Computed values

r2SCAN gives an AgLaP2S6 monolayer with the CuInP2S6 prototype structure (relaxed from a polar start, dipole pointing down) (remark: the same calculation in r2SCAN+rVV10 missed its lab check) a mobile cation height relative to the layer center, up positive of 0.965 angstrom. LDA predicts that an AgBiP2S6 monolayer with the CuInP2S6 prototype structure (relaxed from a polar start, dipole pointing up) (remark: the same calculation in r2SCAN+rVV10 missed its lab check) has a mobile cation height relative to the layer center, up positive of 0.610 angstrom.